When TaWRu3 [Cmcm] is calculated with r2SCAN meta-GGA, the E_f is 0.0 eV/atom.

We ran DFT (PBEsol) on GaB4P4Sb [Imm2] and found that its E_f is -0.1 eV/atom.

Measurements on ZrC (Fm-3m) find a formation enthalpy of -196.65 kJ/mol (298 K). We ran r2SCAN-L on rock-salt zirconium(IV) carbide [Fm-3m] and found that its E_f is -1.0 eV/atom.

When Mg2Sc3Ag [P4/mmm] is calculated with vdW-DF2 (remark: doubtful: it includes the strain energy of another functional's geometry), the E_f is -0.1 eV/atom.

When MgHfRuPt [F-43m] is calculated with rSCAN, the E_f is -0.8 eV/atom.

We ran PET-OMAD-S (machine-learned potential) on In3AlN2SbP [Cm] and found that its E_f is 0.0 eV/atom.

We ran r2SCAN+SOC on ZrAg5 [P-62m] and found that its E_f is 0.0 eV/atom.

When K2Al2Po3Te [Fmm2] is calculated with HSE06 hybrid DFT, the E_f is -0.8 eV/atom.

We ran PET-OMAD-S (machine-learned potential) on Rb2Sb2STe3 [P1] and found that its E_f is -0.5 eV/atom.

We ran HSE06 hybrid DFT on TaRh [P21/m] (remark: doubtful: it includes the strain energy of another functional's geometry) and found that its E_f is -0.6 eV/atom.

We ran rVV10 on Ca3Tl3Se2SCl3 [Cm] and found that its E_f is -1.7 eV/atom.

We ran HSE06 hybrid DFT on CGe4Si [P3m1] (remark: doubtful: it includes the strain energy of another functional's geometry) and found that its E_f is 0.4 eV/atom.

When Ba5SeS3Te [Cm] is calculated with DFT (PBEsol), the E_f is -2.0 eV/atom.

We ran DFT-LDA on ZnGa4P4S [R3m] (remark: doubtful: it includes the strain energy of another functional's geometry) and found that its E_f is -0.5 eV/atom.

Experiment gives InBr3 (C2/m) a formation enthalpy of -97.2 kcal/mol (298 K). We ran r2SCAN+D3(BJ) on indium tribromide [C2/m] and found that its E_f is -1.2 eV/atom.

In experiments on TiS2 (hexagonal, P-3m1), the formation enthalpy is -407.1 kJ/mol (298 K). We ran SCAN on c-titanium disulphide (remark: doubtful: it includes the strain energy of another functional's geometry) and found that its E_f is -1.5 eV/atom.